[HSE06] KHTe2O6F2 (space group P1, #1): computed Eg = 3.55 eV
[r2SCAN] Hf3ScC4 (space group Pm-3m, #221): mean specific surface energy of the Wulff polyhedron = 1.82 J m-2, dominant facet family's share of the equilibrium crystal shape (ECS) area = 100 %, ECS flatness = 1, elongation of the Wulff shape = 1, sphericity (Wulff construction) = 0.81, formation energy of a 5-nanometer particle = -0.703 eV/atom
[r²SCAN+rVV10] In4Cd2Li3NaS10 (space group P2_1, #4): E_form = -1.04 eV/atom
[r2SCAN] NbZr2Ge2 (space group P4/mbm, #127): V/N = 18.5 Å^3/atom
[r2SCAN] Hf2N (dihafnium nitride) (space group Pnnm, #58): net magnetic moment μ = 0.00 Bohr magnetons per atom
[r²SCAN+rVV10] LaHI2 (space group P63/mmc): E_form = -1.51 eV/atom
[r²SCAN+rVV10] TlSb3N36 (space group P1, #1): D_calc = 3.32 g/cc, cohesive energy = 3.97 eV/atom
[MS2] Be4CuPt (space group F-43m, #216): E_form = -0.42 eV/atom
[r2SCAN] Dy6Co2Ga (space group Immm): modulus of elasticity in shear = 30 GPa, elastic modulus = 76 GPa
[PBEsol] Re3VC2 (10-10) (space group P6_3/mmc, #194): E_surf = 3.35 J m-2
[r2SCAN] MoAs2S (001) (space group P-1, #2): WF = 4.63 eV
[r2SCAN] Sr4HfIr2TaO12 (space group P-1), (-112) surface: E_surf = 1.52 J m-2
[band alignment in G0W0 (on r²SCAN's bands)] Cs12HfSiTe2F16 (space group P-3m1), (01-12) surface (remark: the crystal distorts in a learned potential): IP (G0W0, most stable surface) = 3.68 eV, electron affinity from one-shot GW = -1.19 eV
[r2SCAN] InIrSi3P4 (010) (space group P1, #1) (remark: may be polar): E_surf = 1.16 J m-2
[r²SCAN+rVV10] rock-salt LiBr (space group Fm-3m), (210) surface: E_surf = 0.34 J m-2
[r2SCAN] YHoLi2Te4 (space group P2/m, #10): V/N = 28.8 Å^3/atom
[r2SCAN] MgNi7Ge4O16 (space group R-3m), (10-11) surface: E_surf = 1.81 J m-2
[r2SCAN] IrOs3TaZrSc2 (space group Pmm2, #25): E_form = -0.70 eV/atom
[r2SCAN] ZnK2Se2 (100) (space group Ibam, #72): E_surf = 0.30 J m-2
[r2SCAN] PbCdTeO6 (space group P321), neutral O vacancy, O-rich: ΔEf = 1.48 eV
[HSE06] Ge11Si6 (space group Imm2): net magnetic moment μ = 0.00 Bohr magnetons per atom
[G0W0 with spin-orbit coupling] Na2W2O7 (sodium ditungstate) (space group Cmce, #64): computed Eg = 6.19 eV
[r2SCAN] Pd4Zr3Ge2Si2 (space group Immm, #71): V/N = 16.5 Å^3/atom
[r2SCAN] In4Rb (space group I4/mmm, #139): V/N = 31.1 Å^3/atom